First-principles data

A neutral As_W center in MoWP2As2 (Cm, no. 8) (36-site supercell, all Δμ = 0 relative to the elemental phases) was studied in r2SCAN+rVV10 (remark: doubtful: it includes the strain energy of another functional's geometry), where its defect formation energy equals 3.37 eV. Within MACE-MPA-0 (machine-learned potential), a neutral Ru vacancy in Heusler Ru$_2$FeSn (32-atom supercell, referenced to the pure elements) is found to have a defect formation energy of 0.58 eV. A neutral Ge vacancy (site 1 of 2) in Ge2SbGaTe5 (P3m1) (36-atom cell, from the pure elements) was studied in rVV10, where its defect formation energy equals 0.72 eV. Neutral Cu in an interstitial position in Cs$_2$SiF$_6$ (Fm-3m) (36-atom supercell, referenced to the pure elements) was studied in PET-OMat-S (machine-learned potential), where its defect formation energy equals 3.64 eV. Neutral Li in an interstitial position in HfZr$_2$TiO$_8$ (Pm) (24-atom supercell, referenced to the pure elements) was studied in MACE-MPA-0+D3(BJ) (machine-learned potential), where its defect formation energy equals -0.14 eV. A neutral Sn vacancy (site 2 of 2) in Sn$_2$GeSiO$_8$ (Cmm2) (24-atom supercell, referenced to the pure elements) was studied in MACE-MPA-0 (machine-learned potential), where its defect formation energy equals 10.22 eV. A neutral Sb vacancy in Al4PBi2Sb (P3m1) (32-atom cell, from the pure elements) was studied in PET-MAD-S 1.6 (machine-learned potential), where its defect formation energy equals 3.40 eV. A neutral Te vacancy (next to 3 Ge and 3 Sc) in a sheet of GeBiScTe4 (28-atom cell, from the pure elements) was studied in GGA-PBEsol, where its defect formation energy equals 2.52 eV. A neutral Pt-on-Si antisite (5-fold site) in YPt$_2$Si$_2$ (P4/nmm) (30-atom supercell, referenced to the pure elements) was studied in GGA-PBEsol, where its defect formation energy equals 1.93 eV. The neutral Sc self-interstitial in InGaSc$_2$N$_4$ (P3m1) (32-atom supercell, referenced to the pure elements) was studied in MACE-MPA-0 (machine-learned potential), where its defect formation energy equals 1.21 eV. Within PET-OMat-S (machine-learned potential), a neutral Ir vacancy (site 2 of 3) in Ir$_5$CoAl$_6$ (Cmmm) (36-atom supercell, referenced to the pure elements) is found to have a defect formation energy of 1.72 eV. A neutral Zn vacancy (site 1 of 4) in MgCdZn$_4$O$_6$ (P3m1) (36-atom supercell, referenced to the pure elements) was studied in PBEsol+D3 (remark: doubtful: it includes the strain energy of another functional's geometry), where its defect formation energy equals 5.97 eV. A neutral Te vacancy (site 1 of 8) in W$_3$MoTe$_8$ (Pm) (24-atom supercell, referenced to the pure elements) was studied in optB88-vdW (remark: doubtful: it includes the strain energy of another functional's geometry), where its defect formation energy equals 1.89 eV. Within MACE-MPA-0 (machine-learned potential), a neutral O vacancy (next to 1 Ti) in Ba$_2$TiSnO$_6$ (Amm2) (30-atom supercell, referenced to the pure elements) is found to have a defect formation energy of 4.13 eV. Within GGA-PBE, the neutral Zn self-interstitial in Zn$_2$SSe (P-4m2) (32-atom supercell, referenced to the pure elements) is found to have a defect formation energy of 3.09 eV. A neutral Ga vacancy (site 2 of 2) in InGa$_2$AlSb$_4$ (Pmm2) (32-atom supercell at -1.6% (001) epitaxial strain ({001} in tetragonal indexing), pure-element chemical potentials) was studied in GGA-PBEsol, where its defect formation energy equals 1.84 eV.